First-principles data

At the r2SCAN+rVV10 level, C8H2Cu2N12O in C2/c shows an effective electron mass at 11° to the [10−1] direction of 3.0 m_0, an electron effective mass along a direction 32° from the reciprocal axis c* of 7.1 m_0 and a me* along b of 9.1 m_0.
According to r2SCAN+rVV10, Sn2SeBrCl in P2/c has an effective electron mass at 3° to the [101] direction of 0.24 m_0, a me* along b of 0.37 m_0 and an effective electron mass at 3° to the [10−1] direction of 0.54 m_0.
At the r2SCAN+rVV10 level, C9H6O4 in P21/c shows an electron effective mass in a direction tilted 13 degrees from the a axis of 5.4 m_0, a me* along b of 7.8 m_0 and an electron effective mass along a direction 13° from the reciprocal axis c* of 19 m_0.
According to r2SCAN+rVV10, Rb2CuMnS4 in Fddd has a me* along b of 0.51 m_0, an effective electron mass in the a direction of 2.4 m_0 and an electron mass parallel to the c-axis of 2.9 m_0.
According to r2SCAN+rVV10, gold triiodide in P-1 has an effective electron mass at 12° to the [101] direction of 0.27 m_0 and an effective electron mass at 4° to the [1−10] direction of 0.45 m_0.
According to r2SCAN+rVV10, Tl4AtCl3 in Cmmm has a me* along b of 0.35 m_0, an effective electron mass in the a direction of 0.38 m_0 and an electron mass parallel to the c-axis of 0.39 m_0.
According to DFT (r2SCAN), ZnGa2SeS3 in P1 has an effective electron mass at 17° to the [10−1] direction of 0.22 m_0, an effective electron mass at 23° to the [1−10] direction of 0.23 m_0 and an electron effective mass along a direction 16° from the reciprocal axis c* of 0.28 m_0.
According to r2SCAN+rVV10, Rb2Y2ZrSe6 in C2/m has a me* along b of 0.47 m_0, an electron effective mass at 2° from the normal to the bc plane of 0.81 m_0 and an electron effective mass me* at 2° from c of 1.8 m_0.
According to r2SCAN+rVV10, BaCu2SiSe3S in P1 has an effective electron mass at 15° to the [01−1] direction of 0.36 m_0, an electron effective mass in a direction tilted 16 degrees from the a axis of 0.48 m_0 and an effective electron mass at 9° to the [1−1−1] direction of 0.54 m_0.
According to r2SCAN+rVV10, TlTaOI4 in C2 has an electron mass parallel to the c-axis of 0.27 m_0 and a me* along b of 1.2 m_0.
At the r2SCAN+rVV10 level, manganese telluride in Pnma shows an effective electron mass in the a direction of 2.4 m_0, a me* along b of 2.4 m_0 and an electron mass parallel to the c-axis of 3.0 m_0.
According to r2SCAN+rVV10, C9H11ClN6O2 in P21 has a me* along b of 1.5 m_0 and an effective electron mass in the a direction of 41 m_0.